{"formula": "vapor-phase elimination of atomic F from VOF2 to give VOF", "xc": "r2SCAN-D4//ωB97X-D3(BJ)", "remark": "not checked against measurements", "bond dissociation energy at 0 K [eV]": 6.05}
{"formula": "gaseous aluminium triiodide (AlI3)", "case": "Al atom (bonded to 3 I), free molecule", "xc": "r2SCAN ΔSCF on r2SCAN+rVV10 geometries", "remark": "its lab check passed, but lacked some of these elements", "shift in Al 2p3/2 core ionisation energy relative to aluminum attached to 3 Cl in AlCl3 gas [eV]": -0.97, "Al 2p3/2 initial-state shift vs. Al bound to 3 Cl in AlCl3(g) [eV]": 0.03, "core-hole screening part of the Al 2p3/2 CLS relative to Al coordinated to 3 Cl in an isolated AlCl3 molecule [eV]": -1.00}